Computed values

DD-RSH-CAM gives an Al substitutional on Ti (AlTi) in HfTiO₄ (hafnium titanate) (space group P-1, triclinic) a zero-phonon line energy E_ZPL for capture of an electron by the defect with charge 0 of 4.11 eV, a relaxation energy for electron capture in charge state 0 of 1.56 eV, an avg. phonon energy (e⁻ capture at q = 0) of 52 meV, a lower bound on the electron–phonon coupling strength (Huang–Rhys S) for electron capture at defect charge 0 of 30.0, a classical CC-diagram barrier to nonradiative electron trapping by a defect of charge 0 of 1.04 eV and a luminescence peak if a centre of charge 0 captures an electron radiatively of 2.55 eV. r²SCAN with HSE06 band edges gives Ru at an interstitial site (Ruᵢ) in rhombohedral yttrium oxyfluoride (space group R-3m, rhombohedral) (growth conditions most conducive to defect formation) a formation energy with the Fermi level at midgap of 4.98 eV.